At the r2SCAN+rVV10 level, rhombohedral I3Sc (space group R-3) shows a ρ of 4.66 g cm⁻³, an E_hull (compound itself excluded from the hull) of -250 meV/atom and an E_coh of 3.58 eV per atom. In the lab, it shows a density of 4.65 g/cm³ and a cohesive energy of 3.23 eV per atom (heats of formation).